Simulation summary

the gas-phase dissociative electron attachment e⁻ + SiF2(OMe) → SiF2 + OCH3⁻ was studied in PBE0-D3(BJ)//ωB97X-D3(BJ) (remark: not checked against measurements), where its thermochemical onset at 0 K equals 1.45 eV.